| Compound | Space group | System | lab value | Theory | Remark | Result |
|---|---|---|---|---|---|---|
| PbMg₂P₂ | No. 115 | - | - | PBE | - | lowest zone-center optical phonon frequency (negative if imaginary) 74.60 cm-1 |
| chalcopyrite CuGaSe2 | I-42d | - | - | PET-OMAD-S+D3(BJ) (machine-learned potential) | - | lowest zone-center optical phonon frequency (negative if imaginary) 54.88 cm-1 |
| PdPtSeTe | Pmm2 | - | - | LDA | - | lowest zone-center optical phonon frequency (negative if imaginary) 75.38 cm-1 |
| GaIn₂PSb₂ | No. 156 | - | - | PBE | - | lowest zone-center optical phonon frequency (negative if imaginary) 34.98 cm-1 |
| Heusler SnMnNi₂ | No. 225 | - | - | PBE | - | lowest zone-center optical phonon frequency (negative if imaginary) 129.6 cm-1 |
| InGa2AlO6 | R3 | - | - | PBEsol | - | lowest zone-center optical phonon frequency (negative if imaginary) 149.7 cm-1 |
| In2Ga2SSe3 | P3m1 | -2% uniaxial strain along [11-20] | - | PBE+D3(BJ) | - | lowest zone-center optical phonon frequency (negative if imaginary) 17.34 cm-1 |
| AgBGe | P63/mmc | - | - | MACE-MPA-0 (machine-learned potential) | doubtful: it relaxed to a cell whose proportions differ from the given one's by over 8% | lowest zone-center optical phonon frequency (negative if imaginary) -62.06 cm-1 |
| AuGaTe2 | P-3m1 | - | - | PET-OMat-S (machine-learned potential) | - | lowest zone-center optical phonon frequency (negative if imaginary) 50.63 cm-1 |
| MgGeN₂ | No. 156 | - | - | PBE | - | lowest zone-center optical phonon frequency (negative if imaginary) 158.0 cm-1 |
| RuPt2Ni | P4/mmm | -3.6% uniaxial strain along [110], other dimensions held | - | PBEsol | - | lowest zone-center optical phonon frequency (negative if imaginary) 118.3 cm-1 |
| ZrV2 | Fd-3m | on the lattice of ZrFe2 | - | PBEsol | - | lowest zone-center optical phonon frequency (negative if imaginary) 187.4 cm-1 |
| ordered InP₀.₇₅As₀.₂₅ | No. 8 | - | - | SevenNet-0 (machine-learned potential) | - | lowest zone-center optical phonon frequency (negative if imaginary) 58.25 cm-1 |
| CdF2 | Pnma | - | CdF2 (Fm-3m): refractive index = 1.56 (at 589 nm, 298 K); CdF2 (fluorite, Fm-3m): electronic permittivity = 2.4 (80 K) | PBE | - | lowest zone-center optical phonon frequency (negative if imaginary) 47.48 cm-1; one-third of the trace of the high-frequency dielectric tensor 3.044; orientationally averaged refractive index in the long-wavelength limit 1.745 |
| B1 HfC | - | +2% biaxial strain parallel to (001) | - | RPBE | - | lowest zone-center optical phonon frequency (negative if imaginary) 364.9 cm-1 |
| HgCu₃C | No. 221 | +2.4% biaxial strain parallel to (001) | - | PBE | - | lowest zone-center optical phonon frequency (negative if imaginary) 70.78 cm-1 |
| β-tin Si | I41/amd | - | - | PBE | - | lowest zone-center optical phonon frequency (negative if imaginary) 132.4 cm-1 |
| SnS₂ | - | two-dimensional crystal, +4% uniaxial strain along the shortest lattice vector | - | PBEsol | - | lowest zone-center optical phonon frequency (negative if imaginary) 183.7 cm-1 |
| Sr2CoTeO6 | I4/m | - | - | MACE-MPA-0 (machine-learned potential) | - | lowest zone-center optical phonon frequency (negative if imaginary) -52.09 cm-1 |
| TaS2 | - | sheet, +0.8% biaxial strain in its plane | - | LDA | - | lowest zone-center optical phonon frequency (negative if imaginary) 223.8 cm-1 |
| ordered Ge₀.₇₅Si₀.₂₅ | No. 12 | +1.6% biaxial strain parallel to (100) | - | r2SCAN | - | lowest zone-center optical phonon frequency (negative if imaginary) 94.77 cm-1 |
| BaO₂ | No. 139 | same cell size and shape as SrO₂ | - | PBE+D3(BJ) | - | lowest zone-center optical phonon frequency (negative if imaginary) 233.3 cm-1 |
| Ni₃Pd₃Co₂Ge₈ | No. 6 | - | - | SevenNet-0 (machine-learned potential) | - | lowest zone-center optical phonon frequency (negative if imaginary) 46.17 cm-1 |
| ordered Cd₀.₅Hg₀.₅S | No. 156 | +2.4% biaxial strain parallel to (101̄0) | - | PET-MAD-S 1.6 (machine-learned potential) | - | lowest zone-center optical phonon frequency (negative if imaginary) 32.50 cm-1 |
| orthorhombic TaNaO₃ | No. 62 | -1% uniaxial deformation along [001] | - | PBE | - | lowest zone-center optical phonon frequency (negative if imaginary) 51.44 cm-1; one-third of the trace of the high-frequency dielectric tensor 5.282; orientationally averaged refractive index in the long-wavelength limit 2.298 |
| WTi | No. 65 | -3% biaxial strain parallel to (001) | - | PBE | - | lowest zone-center optical phonon frequency (negative if imaginary) 146.0 cm-1 |
| L10 NiPt | No. 123 | under 4 GPa | - | SevenNet-0 (machine-learned potential) | - | lowest zone-center optical phonon frequency (negative if imaginary) 144.6 cm-1 |
| As₂Se₃ | - | two-dimensional crystal, strained +2.4% along both in-plane axes | - | LDA | - | lowest zone-center optical phonon frequency (negative if imaginary) 25.63 cm-1 |
| L10 NiFe | P4/mmm | -0.8% uniaxial strain along [001] | - | SevenNet-0 (machine-learned potential) | - | lowest zone-center optical phonon frequency (negative if imaginary) 175.7 cm-1 |
| zinc-blende HgSe | F-43m | +3% biaxial strain in the (001) plane | - | Stillinger-Weber (force field) | - | lowest zone-center optical phonon frequency (negative if imaginary) 209.6 cm-1 |
| CrCl₃ | - | two-dimensional crystal, strained +3% along both in-plane axes | - | PBEsol | - | lowest zone-center optical phonon frequency (negative if imaginary) 102.6 cm-1 |
| AgHF2 | R-3m | at 8 GPa | - | PBEsol | - | lowest zone-center optical phonon frequency (negative if imaginary) 52.11 cm-1; one-third of the trace of the high-frequency dielectric tensor 3.565 |